{"formula": "niobium disulfide", "sg": "No. 164", "case": "(0001) plane strained biaxially by +2%", "xc": "optB88-vdW", "atomic volume [Å3/atom]": 20.3}